DFT results

We ran the RPA on a reaction (on r2SCAN's orbitals) on marcasite iron disulphide (Pnnm) (reaction: release_Fe) and found that its energy to give off solid Fe by the RPA is 1.69 eV per Fe atom.